Formula	Case	Functional	Remark	Result
α-cristobalite SiO₂(101) surface with 4.9 single silanol groups per nm²	band of the umbrella of CH3 bonded to Ga (2 modes per cell) at the reacting site after the step O-H* + GaMe3 → O-GaMe2* + CH4, supercell cross-section 1.6 nm²	rev-vdW-DF2	not checked against measurements; the product may have lower forms	surface-normal component of the infrared intensity per cell 3.4 km/mol
H/Si(001)-(2×1) (fully covered apart from the reacting sites)	band of the symmetric B-H stretch of BH2 bonded to Ge and Si (one mode per cell) at the reacting site after the step B2H6(g) → BH3* + BH3(g) (at the two atoms of one dimer (bare Si and bare Ge)), supercell cross-section 2.4 nm²	DFT (PBEsol)	not checked against measurements; the product may have lower forms	surface-normal component of the infrared intensity per cell 16 km/mol
β-Si₃N₄(0001) with NH₂ and NH coverages of 6.0 and 6.0 nm⁻²	band of the Mo-N stretch of N bonded to Mo and Si (mixed with the twist of NH2 bonded to two Si; one mode per cell) at the reacting site before the step N-MoCl4* + NH3 → N-MoCl3(NH2)* + HCl (earlier: MoCl5 binds at N-H and loses Cl as HCl; one surface proton had also moved), supercell cross-section 1.5 nm²	rev-vdW-DF2	not checked against measurements	surface-normal component of the infrared intensity per cell 180 km/mol
hydroxylated α-Al2O3(0001), with 15.3 bridging OH per nm²	band of the rock of CH3 bonded to Si (the 3rd highest in wavenumber of 3 such; one mode per cell) at the reacting site after the step O-H* + SiMe3Cl → O-SiMe3* + HCl, 1.4 nm² cell	rev-vdW-DF2	not checked against measurements; the product may have lower forms	surface-normal component of the infrared intensity per cell 0.0 km/mol
hydroxylated m-HfO₂(-111) with 2.3 terminal and 2.3 bridging OH groups per nm²	band of the rock of CH2 bonded to C and S (mixed with the rock of CH3 bonded to C; one mode per cell) at the reacting site after the step OH* + EtSH → SEt* + H2O, supercell cross-section 1.3 nm²	DFT (PBEsol)	not checked against measurements; the product may have lower forms; rough, from few k-points	I_IR per cell (in-plane, x + y) 6.7 km/mol
OH-covered wurtzite ZnO(10-10) with 3.0 terminal OH nm⁻², 3.0 bridging OH nm⁻² and 3.0 H₂O nm⁻²	band of the wag of OH2 bonded to Zn (mixed with the rock of OH2 bonded to Zn; 4 modes per cell), supercell cross-section 1.3 nm²	DFT (PBEsol)	not checked against measurements	surface-normal component of the infrared intensity per cell 240 km/mol
H-covered Ge(001)-2×1, with its top layer of Si	band of the bend of H bonded to two Si (the lower in wavenumber of 2 such; one mode per cell) at the reacting site after the step H* + H* → H2(g) (with both atoms from the first of two neighbouring top atoms that aren't dimerised (SiH-H and SiH-H); each site atom also has an outer H), 2.6 nm² cell	r2SCAN+rVV10	not checked against measurements; this method's intensities are noisy on Si and Ge, and weak ones by twofold or more; the product may have lower forms	surface-normal component of the infrared intensity per cell 0.0 km/mol
AlN(10-10) fully covered with Al–NH₂ and N–H groups (one adsorbate per top-layer Al or N)	band of the N-H stretch of hydrogen-bonded NH bonded to Al and Hf (one mode per cell) at the reacting site after the step N-H* + HfCl4 → N-HfCl3* + HCl, supercell cross-section 0.9 nm²	rev-vdW-DF2	not checked against measurements; the product may have lower forms	surface-normal component of the infrared intensity per cell 15 km/mol